Simulation summary

## MoCo5 (P-62m)
mBEEF results
remark: doubtful
computed band gap: 0.00 eV

## CdZnSe2 (Pmc21)
DFT (LDA) results
volume: 24.1 Å³ per atom

## CuAg (Pmmn)
DFT (PBEsol) results
volume: 14.2 Å³ per atom

## Na2ZnGeCl6 (R3)
vdW-DF3-opt1 results
formation energy: -1.45 eV per atom

## Ba4SrTe5 (R-3m), uniaxial strain ε = +1.2% along [0001]
hybrid DFT (HSE06) results
computed band gap: 2.33 eV

## Bi2CrAlO6 (R3)
BLYP results
largest spin moment on one atom: 2.732 μB

## Be2RuH6 (Fm-3m)
BLYP results
remark: without LO-TO splitting
highest zone-center phonon: 2204 cm⁻¹

## SrCa2P2 (P-3m1)
DFT (r2SCAN) results
volume: 28.7 Å³ per atom

## PtNi5Sn2 (I4/mmm)
PBEsol+SOC results
remark: doubtful: the average over energy may be far from the value at the Fermi level itself, and can even change the other way
density of states within about 0.2 eV of the Fermi level: 0.579 states/eV per atom

## CaZn3Se3Te (R3m)
DFT (PBEsol) results
lowest optical phonon at the zone centre (negative if imaginary): 10.08 cm⁻¹

## Zr2PdSb3 (P-4m2)
hybrid DFT (HSE06) results
volume: 22.2 Å³ per atom

## KTlI2 (R3m)
DFT (r2SCAN) results
hole mass (harmonic mean over directions): 1.282 m_e

## ZrTaN (P4/nmm)
hybrid DFT (HSE06) results
volume: 14.4 Å³ per atom

## CaWO4 (I41/a), +2.25% shear strain between [110] and [001]
hybrid DFT (HSE06) results
mean distance to the nearest neighbour: 1.888 Å
shortest distance from W to its first shell of neighbours: 1.778 Å
longest distance from W to its first shell of neighbours: 1.782 Å

## Si3C (R-3m)
DFT (PBEsol) results
lowest optical phonon at the zone centre (negative if imaginary): 63.16 cm⁻¹

## Au2Se (P-3m1)
rSCAN results
volume: 20.2 Å³ per atom